DFT results

Q: What does RPBE//r²SCAN+rVV10 give for the reaction SiH4(g) → SiH3* + H* (dissociative adsorption) at the two atoms of one dimer (bare Si and bare Si) on clean strained Si(001)-(2×1), ε_∥ = −3.0% (A = 2.22 nm² per surface cell) (remark: not checked against measurements)?
A: The adsorption energy before reaction (negative if bound) is 0.02 eV and the product energy referenced to the separated reactants is -1.59 eV.

Task: estimate the LC-ωPBE-D3(BJ)/SMD//B3LYP-D4 result for H₂PO₄⁻-promoted Si–O bond hydrolysis of the SiO₂ cluster model Si(OSiH₃)₂(OH)-OSiH₃ in water (with 3 extra explicit water molecules and 1 M etchant, via an associative route) (remark: this method missed its lab check).
Answer: free energy of activation ΔG_act (25 °C, max. rise from reactants or any prior minimum) 61.8 kJ/mol and log10 of the Eyring rate constant per bond (s⁻¹) at 25 °C and 1 M etchant 2.0

Q: What does ωB97M-V/SMD//B3LYP-D4 with no outer waters and a literature proton hydration energy give for the aqueous half-reaction [Ru(NH3)4(H2O)2]³⁺ + e⁻ ⇌ [Ru(NH3)4(H2O)2]²⁺ (remark: this method missed its lab check; the method's mean absolute error on like measurements is 0.49 V)?
A: The standard reduction potential on the SHE scale is 0.60 V.

Task: estimate the r²SCAN+rVV10 result for an N atom (in C8H24N4Ta; bonded to 2 C and Ta) of the adsorbed product of the step Ta(NMe2)5 → Ta(NMe2)4* + NMe2* on bare Mo(110) (coverage 0.89 per nm²) (remark: the product may have lower forms).
Answer: distance from N to its nearest bonded C neighbour 1.44 angstrom, longest N-C bond distance 1.45 angstrom, N-Ta bond distance 2.05 angstrom and vertical distance above the highest heavy atom of the adsorbate-free surface 4.6 angstrom

Task: estimate the rev-vdW-DF2 result for the CH₃CH(CH₃)OH adsorbate on (021)-oriented C49 TiSi₂ terminated by its Si plane (lattice constants a < c < b).
Answer: shortest O–Si bond length between adsorbate and surface 2.04 angstrom, intramolecular C–C bond length of the adsorbed species 1.51 angstrom and carbon–oxygen bond length in the adsorbate 1.49 angstrom

Task: estimate the ωB97M-V/SMD//B3LYP-D4 result for the transformation of HF plus GeH₂(SiH₃)₂ into GeH₂F(SiH₃) plus SiH₄ under aqueous conditions (in pure water, 1 M undissociated molecules, continuum solvation only) (remark: checked against only a few measurements; the continuum hydrates HF too weakly).
Answer: free-energy change ΔG from reactants to products at 25 °C -35.2 kJ/mol and E_el(products) − E_el(reactants) -26.7 kJ/mol

Q: What does r²SCAN give for tin-doped o-HfO₂ (Pbcn), dopant content 3.12% of cation sites (cell and ions relaxed to zero stress, single Hf₃₁SnO₆₄ SQS cell) (remark: not checked against measurements)?
A: The ΔE vs. Pca2_1 is 9.1 meV per formula unit.

Q: What does B3LYP-D4/C-PCM with 12 explicit outer waters give for the aqueous [PdCl₂(OH)(H₂O)]⁻ ion (singlet with a square-planar ligand arrangement)?
A: The ⟨d(Pd–Cl)⟩ is 2.367 angstrom, the ⟨r(Pd–O_OH)⟩ is 1.992 angstrom, the mean Pd–O(H2O) bond length is 2.081 angstrom, the number of H-bonds donated by the solute to the outer waters is 3 and the total number of HBs accepted from the outer solvating waters is 8.

Task: estimate the LAK on r²SCAN geometries result for a Ga atom (bonded to 4 O at 1.82 to 1.87 Å) (the lower in coupling of 2 such) in low-density non-crystalline InGaZnO₄ (mass density 4.75 g/cm³) (undefected host, quenched structure no. 3) (remark: such values missed their lab check; a learned potential made the glass).
Answer: quadrupole interaction constant C_Q of the ⁷¹Ga nucleus 8.7 MHz

Q: What does transition-state theory on rev-vdW-DF2//r²SCAN+rVV10 give for bis(cyclopentadienyl)dihydridomolybdenum adsorbed on a full inhibitor layer of bis(dimethylamino)dimethylsilane (bound by SiMe2(NMe2)2 → SiC4H12N* + C2H6N*; 1.1 per nm²) on clean TiN(100) (10 Pa gas pressure, 1.78 nm² cell) (remark: not checked against measurements; its electronic state is in doubt; with estimated vibrations)?
A: The common logarithm of the fraction of sites occupied by the intact molecule at equilibrium at 250 °C, disregarding reactions is -8.3.

Q: What does rev-vdW-DF2 give for CCHCHCHC(ads) on Al-terminated CuAl₂(001), θ phase?
A: The net QTAIM charge on the adsorbate is -3.65 e, the ΔΦ (after minus before adsorption) at one adsorbate per 1.46 nm² is -0.10 eV and the harmonic ν_max of the adsorbate is 3054 cm^-1.

Task: estimate the RPBE result for a single Al adatom on Ni(111) (remark: the same calculation in r2SCAN+rVV10 missed its lab check on metal adatoms).
Answer: adsorption energy relative to the free atom (negative = bound) -3.489 eV

Q: What does ωB97M-V//ωB97X-D3(BJ) give for the gas-phase dissociation GeF4(OMe2)⁻ (in loosely held pieces) → GeF3(OMe2) + F⁻ (remark: not checked against measurements)?
A: The 0 K dissociation energy is 3.15 eV.

Q: What does transition-state theory with Eckart tunneling on ωB97M-V//ωB97X-D3(BJ) give for the gas-phase abstraction Ru(CH2CHCHCH2)(PhEt) + Cl → Ru(cyclo[C(CHCH3)CHCHCHCHCH])(CH2CHCHCH2) + HCl (PhEt: ethylbenzene) (remark: not checked against measurements; in ωB97M-V at 300 °C it's limited by collisions, so only an upper bound; overstated, as the saddle lies below the reactants; the pair may be trapped as a complex)?
A: The high-pressure-limit log₁₀(reaction efficiency per collision) at 100 °C is 0.0, the high-pressure-limit log₁₀(reaction efficiency per collision) at 200 °C is 0.0, the high-pressure-limit log₁₀(reaction efficiency per collision) at 300 °C is 0.0 and the high-pressure-limit log₁₀(reaction efficiency per collision) at 400 °C is 0.0.

Task: estimate the r²SCAN-D4//ωB97X-D3(BJ) result for the gas-phase ion-pair formation e⁻ + TaCl5(py) → TaCl4(py)⁺ + Cl⁻ + e⁻ (py: pyridine) (remark: not checked against measurements).
Answer: 0 K thermochemical threshold energy 6.58 eV

Q: What does PBE0-D3(BJ)//ωB97X-D3(BJ) give for the gas-phase dissociation CuCp → Cu + Cp (remark: not checked against measurements)?
A: The dissociation energy at 0 K is 2.14 eV.